Simulation summary

- MoMg3O6 (space group R3): DFT (r2SCAN) shear modulus 79 GPa, tensile modulus 202 GPa
- Na2Dy2Cu4Sc2S9 (space group C2/m), (100) surface: DFT (r2SCAN) surface energy per unit area 0.6 J/m²
- LiCuO2 (space group C2/m): r²SCAN+U+rVV10 shear modulus 47 GPa, tensile modulus 118 GPa
- TlNi15AlSi7O32 (space group Cm): r²SCAN+U shear modulus 97 GPa, tensile modulus 253 GPa
- Zn6Sr5NaO12 (10-1) surface (space group P21): DFT (r2SCAN) surface energy per unit area 0.8 J/m²
- ScMgSbTe (space group P4/mmm), interstitial H: DFT (r2SCAN) H binding energy (one added atom) -1.13 eV, volume change on inserting one H atom 3.1 Å³, H-induced change in net cell magnetic moment (one atom added) 0.00 μ_B
- Sn3ZrO8 (space group P21212): DFT (r2SCAN) K0 194 GPa
- W2C (110) surface (space group Pnnm): DFT (r2SCAN) surface energy per unit area 3.1 J/m²
- Al2Zn5Hg2Pd2Ni6 (space group Cmmm): DFT (r2SCAN) V/N 13 Å3/atom
- TcTh (space group Cmcm): DFT (r2SCAN) shear modulus 13 GPa, tensile modulus 38 GPa
- Al2Si34C35O (space group Fmm2): DFT (r2SCAN) shear modulus 194 GPa, tensile modulus 450 GPa
- Cu3AgI4 (11-23) surface (space group R3m): DFT (r2SCAN) surface energy per unit area 0.1 J/m²